Calculated properties

Calculations on ordered Cd0.75Hg0.25Te (P3m1, no. 156) (under biaxial strain of +1% in the (0001) plane) with PET-OMAD-S+D3(BJ) (machine-learned potential) yield a volume per atom of 33.4 Å^3/atom.